Simulation summary

- AgCsO (I4/mmm): AM05 theoretical E_g 1.49 eV
- epsilon-FeSi-type nickel monosilicide, neutral interstitial H atom, 32-atom cell, Si-rich: PBEsol energy of formation 1.40 eV